First-principles data

kotoite-type Cd3(BO3)2 was studied in r²SCAN, where its first moment of the normalized cadmium partial phonon density of states equals 127 1/cm, its first moment of the normalized boron partial phonon density of states equals 867 1/cm and its first moment of the normalized oxygen partial phonon density of states equals 473 1/cm.
monoclinic Zn2Cr2O7 (C2/c, No. 15) was studied in r2SCAN+U, where its ⟨ωph⟩ equals 360 1/cm, its equivalent Debye temperature for the first phonon frequency moment equals 691 K, its widest gap in the phonon density of states equals 42 1/cm, its energy of zero-point lattice vibrations equals 67.0 meV per atom and its mass-specific isochoric heat capacity at 298 K equals 0.602 J/g·K.
triclinic V2MoSiO6 (P1, No. 1) was studied in r2SCAN+U, where its first moment of the normalized vanadium partial phonon density of states equals 284 1/cm, its first moment of the normalized molybdenum partial phonon density of states equals 221 1/cm, its first moment of the normalized silicon partial phonon density of states equals 468 1/cm and its first moment of the normalized oxygen partial phonon density of states equals 499 1/cm.
monoclinic BaSrAs4 (Pm, No. 6) was studied in r2SCAN+rVV10, where its ⟨ωph⟩ equals 127 1/cm, its equivalent Debye temperature for the first phonon frequency moment equals 244 K, its widest gap in the phonon density of states equals 26 1/cm, its energy of zero-point lattice vibrations equals 23.7 meV per atom and its mass-specific isochoric heat capacity at 298 K equals 0.275 J/g·K.
monoclinic NaVSi2O6 (C2/c, No. 15) was studied in r2SCAN+U, where its first moment of the normalized sodium partial phonon density of states equals 204 1/cm, its first moment of the normalized vanadium partial phonon density of states equals 302 1/cm, its first moment of the normalized silicon partial phonon density of states equals 590 1/cm and its first moment of the normalized oxygen partial phonon density of states equals 518 1/cm.
Within r2SCAN+rVV10, monoclinic SbP5 (Cm, No. 8) is found to have a first moment of the normalized antimony partial phonon density of states of 111 1/cm and a first moment of the normalized phosphorus partial phonon density of states of 278 1/cm.
Within r2SCAN+rVV10, AgMgGaSe3 (Cm) is found to have a first moment of the normalized silver partial phonon density of states of 75 1/cm, a first moment of the normalized magnesium partial phonon density of states of 253 1/cm, a first moment of the normalized gallium partial phonon density of states of 171 1/cm and a first moment of the normalized selenium partial phonon density of states of 148 1/cm.
Within r²SCAN, CsCl-type LaTl is found to have a first moment of the normalized lanthanum partial phonon density of states of 81 1/cm and a first moment of the normalized thallium partial phonon density of states of 55 1/cm.